Formula, Symmetry, System, Method, Remark, Result
Mg2SiGeO6, R3, -, PW91, -, hole effective mass (harmonic mean over directions) 2.237 m₀
Al4GaScIn2O12, P1, -, DFT-PBEsol, doubtful: two programs disagree under PBEsol, hole effective mass (harmonic mean over directions) 4.620 m₀
AlInO3, R3c, -, DFT-PBE, -, hole effective mass (harmonic mean over directions) 2.673 m₀
Pb7S6Se, C2/m, -, DFT-PBEsol, doubtful, hole effective mass (harmonic mean over directions) 0.123 m₀
Al4P3As, R3m, -, DFT-PBEsol, -, hole effective mass (harmonic mean over directions) 0.336 m₀; G_Hill 44.11 GPa; E_Hill 112.4 GPa; second-order elastic constant C11 150.6 GPa; second-order elastic constant C12 53.85 GPa
W2Se3Te, C2/m, "two-dimensional (2D) nanosheet, 2 monolayers", PBE+D3(BJ), -, hole effective mass (harmonic mean over directions) 0.451 m₀
Zn2CdMgO4, P3m1, -, DFT-PBEsol, -, hole effective mass (harmonic mean over directions) 0.604 m₀
GaInSeTe, Cm, "two-dimensional (2D) nanosheet, 2 monolayers", optB88-vdW, -, hole effective mass (harmonic mean over directions) 1.685 m₀
InGaSSe, Cm, -, PBEsol+D3(BJ), -, hole effective mass (harmonic mean over directions) 0.218 m₀
2H-CdI2, P-3m1, "sheet, 2 layers", PBE+D3(BJ), -, hole effective mass (harmonic mean over directions) 0.593 m₀
Ga4AlAsSb4, Cm, -, DFT (r2SCAN), -, hole effective mass (harmonic mean over directions) 0.095 m₀; enthalpy of mixing ΔH_mix from the Cm end members Ga5AsSb4 and Al5AsSb4 8.713 meV/atom
2H-MoTe2, P63/mmc, -, rev-vdW-DF2, -, hole effective mass (harmonic mean over directions) 1.512 m₀